First-principles data

[DFT (r2SCAN)] MgZrIrIn in F-43m, Al substituting for In, 1 in 8: lattice parameter a = 6.576 Å, mean distance between the dopant and its 8 nearest neighbours = 2.774 Å, relative variation of the volume per atom = -0.948 %